Computed values

| formula | case | method | remark | result |
|---|---|---|---|---|
| the reaction cyclo[C(CH2)CHCHCHCH]* → cyclo[C(CH)CHCHCHCH]* + H* on Ru(0001) | - | rev-vdW-DF2 | this method missed its lab check | activation energy from the adsorbed reactant 0.71 eV; ETS relative to the gas-phase reactant -3.10 eV |
| monoclinic ZrO2, space group P21/c, with Ge substituted on 6.25% of the cation sublattice | stress-free, one quasi-random Zr30Ge2O64 cell | r2SCAN meta-GGA | not checked against measurements | shortest lattice parameter of the pseudocubic cell 5.140 Å; median of the three pseudocubic lattice parameters 5.161 Å; long-axis lattice parameter of the pseudocubic cell 5.368 Å |